Simulation summary

A neutral N interstitial in Y6ScGaN8 (P2/m) (32-atom cell) was studied in DFT-r2SCAN, where its max. displacement of host atoms equals 0.600 Å.
Within DFT-r2SCAN, a neutral Ta self-interstitial in Ta2Nb2MoP5 (P-6m2, #187) (periodic cell with 30 atoms) is found to have a max. displacement of host atoms of 2.171 Å.
A neutral Ga self-interstitial in In6GaSb7 (P1, #1) (periodic cell with 28 atoms) was studied in DFT-r2SCAN, where its max. displacement of host atoms equals 2.579 Å.
Within DFT-r2SCAN, a neutral O interstitial defect in ScPd14Ag (P4/mmm, #123) (periodic cell with 32 atoms) is found to have a max. displacement of host atoms of 0.278 Å.
A neutral Ga self-interstitial in In3GaN4 (Cm, #8) (periodic cell with 32 atoms) was studied in DFT-r2SCAN, where its max. displacement of host atoms equals 0.633 Å.
Within DFT-r2SCAN, a neutral Xe interstitial defect in Pd5Al3 (P63/mcm, #193) (periodic cell with 32 atoms) is found to have a max. displacement of host atoms of 3.225 Å.
A neutral H interstitial defect in Nb8Pd (I4/mmm, #139) (periodic cell with 27 atoms) was studied in DFT-r2SCAN, where its max. displacement of host atoms equals 0.054 Å.
Within DFT-PBEsol, a neutral C interstitial defect in GdPd2O4 (I41/a, #88) (periodic cell with 28 atoms) is found to have a max. displacement of host atoms of 1.024 Å.
A neutral O interstitial defect in Zr5Cu3 (P4/mmm, #123) (periodic cell with 32 atoms) was studied in DFT-r2SCAN, where its max. displacement of host atoms equals 0.292 Å.
Within DFT-r2SCAN, a neutral Cu interstitial defect in Mg2VIn3S8 (R-3m, #166) (periodic cell with 28 atoms) is found to have a max. displacement of host atoms of 0.397 Å.
Neutral antisite Ga on the N sublattice (next to 1 B) in Ga2BN3 (Imm2, #44) (periodic cell with 30 atoms) was studied in DFT-r2SCAN, where its max. displacement of host atoms equals 0.861 Å.
A neutral H interstitial defect in AgCuO2 (P63/mmc, #194) (periodic cell with 32 atoms) was studied in DFT-r2SCAN, where its max. displacement of host atoms equals 0.556 Å.